Computed values

## TaAu in P4/mmm, on the lattice of TaPt
HSE06 results
N(E) within ~0.2 eV of EF: 0.507 states/eV per atom
Fermi velocity averaged over the Fermi surface: 7.997 10⁵ m/s

## Nb4Au3 in P6/mmm, on the lattice of Nb4Cu3
HSE06 results
remark: doubtful
N(E) within ~0.2 eV of EF: 0.716 states/eV per atom

## tetragonal Al₂CuNiPt₂Ti₂ in P-4m2, #115, -3% strain applied along the [001] axis
r²SCAN results
N(E) within ~0.2 eV of EF: 0.593 states/eV per atom
strain energy Es: 1.814 meV/atom
σ (uniaxial, tension positive): -1.349 GPa

## trigonal AlCo₂Si₂ in P-3m1, #164
OFR2 results
N(E) within ~0.2 eV of EF: 0.294 states/eV per atom

## orthorhombic Ca₂CdPt₂ in Immm, #71
TPSS results
N(E) within ~0.2 eV of EF: 0.411 states/eV per atom

## AlCu3 in Cmmm, on the lattice of NiCu3
HSE06 results
N(E) within ~0.2 eV of EF: 0.209 states/eV per atom
Fermi velocity averaged over the Fermi surface: 11.89 10⁵ m/s

## Ir2PdSi2 in P4/mbm
r²SCAN results
N(E) within ~0.2 eV of EF: 0.318 states/eV per atom

## tetragonal Al₄BaGeSi₂ in P4/mmm, #123
HSE06 results
N(E) within ~0.2 eV of EF: 0.388 states/eV per atom

## hexagonal Ge₂IrMg₄Rh in P-6m2, #187
LDA results
N(E) within ~0.2 eV of EF: 0.324 states/eV per atom

## Al4SnSb in P4/mmm
LDA results
N(E) within ~0.2 eV of EF: 0.455 states/eV per atom

## tetragonal In₃Zr in I4/mmm, #139
HSE06 results
N(E) within ~0.2 eV of EF: 0.303 states/eV per atom
Fermi velocity averaged over the Fermi surface: 7.545 10⁵ m/s

## trigonal BaCe₂Se₃ in P-3m1, #164
PBEsol results
N(E) within ~0.2 eV of EF: 3.006 states/eV per atom
degree of spin polarisation around EF: 76.31 %
Hill-averaged shear modulus GH: 34.09 GPa
aggregate Young's modulus Y (VRH): 85.85 GPa
elastic stiffness c11: 100.8 GPa
elastic stiffness c12: 27.36 GPa